crystal & system & method & remark & result \\
\hline
Si(100)-(2×1), with one F on each dimer atom & etch step (*O)(*Si)(*SiF)SiF + HF(g) → (*O)(*Si)SiF2 + *SiHF (HF breaking the Si-Si dimer bond; O inserted in one of its back bonds), 1.18 nm² cell & HSE06-D3(BJ)//r2SCAN+rVV10 & r2SCAN+rVV10 missed its lab check on barriers & activation energy from the adsorbed state 1.68 eV \\
α-quartz SiO2 (10-10) slab, vicinal silanol coverage 7.6 nm⁻² & etch step (*O)SiF3 + HCl(g) → *OH + SiClF3(g) (HCl breaking the last Si-O back bond; once the site has reacted with 2 HF), A_cell = 1.31 nm² & HSE06-D3(BJ)//r2SCAN+rVV10 with a CCSD(T) cluster correction & r2SCAN+rVV10 missed its lab check on barriers; a higher saddle may lie on the way & activation energy from the adsorbed state 1.57 eV; ETS (relative to separated reactants) 1.19 eV; reverse activation barrier with respect to the adsorbed final state 1.09 eV \\
MgF2(110) facet & ligand transfer F* + Si(CH3)3(NMe2) → NMe2* + SiF(CH3)3, which hands NMe2 to a top Mg atom (originally bonded to 5 F), 1.58 nm² slab cell & RPBE//r2SCAN+rVV10 & r2SCAN+rVV10 missed its lab check on barriers & activation energy from the adsorbed state 1.87 eV; ETS relative to the separated reactants 2.13 eV; reverse barrier height referenced to the adsorbed products 0.13 eV; overall barrier height with desorption, max(Ej − Ei) for state j after state i 2.13 eV \\
glassy Si2N2O & reaction Si-O + H2S → Si-SH + H-O of one molecule with one Si-O bond, attack on Si bonded to 1 O and 3 N, cleaving one typical 1.64 Å bond to O that bridges 2 Si at 114° & r2SCAN+rVV10 & barely checked against measurements; a learned potential made the glass; other bonds change too; probably about 0.2 eV too low, to judge by coupled cluster on molecules; the highest of 2 saddles; includes the molecule's move from another atom, where it may react more easily; the attacked bond doesn't fully break & barrier to reaction from the molecule's energetically most favourable state beside the bond 2.04 eV \\